Task: estimate the r²SCAN+rVV10 result for the etch step (*O)SiF3 + CH3F(g) → *OCH3 + SiF4(g) (CH3F breaking the last Si-O back bond; once the site has reacted with 2 HF) on a-SiO2 (4.1 OH/nm²) (surface Si with pre-reaction bonds to F of 1.56, 1.57 and 1.57 Å and to O of 1.60 Å, of which the 1.60 Å one breaks, lateral cell area 1.45 nm²) (remark: one patch of a glass that a learned potential made; one site of one small amorphous model; the surface is metastable, as it has a lower form; charges from the smooth valence density).
Answer: transition-state Bader charge q of the reacting silicon atom 3.30 e, transition-state Bader charge q of the reacting oxygen atom -1.52 e, transition-state Bader charge q of the reacting carbon atom 0.05 e and transition-state Bader charge q of the reacting fluorine atom -0.76 e

Task: estimate the r²SCAN+rVV10 result for the reaction C3H9Si* + H2O → C3H10OSi + H* at a full inhibitor layer of (dimethylamino)trimethylsilane (bound by SiMe3(NMe2) + H* → SiC3H9* + C2H7N; 2.0 per nm²) on β-Si3N4(0001) surface terminated with 6.0 OH nm⁻² and 6.0 NH nm⁻² (A = 1.50 nm² per cell) (remark: the slab has a lower form).
Answer: transition-state Bader charge of the reacting Si atom 3.03 e and transition-state Bader charge of the reacting H atom 0.66 e